DFT results

Compound & Space group & Theory & Formation energy from the elements [eV atom⁻¹] & measured \\
\hline
Hf$_{2}$Si & Pnma & r2SCAN & -0.52 & Hf2Si (I4/mcm): formation enthalpy = -190 kJ/mol (298 K) \\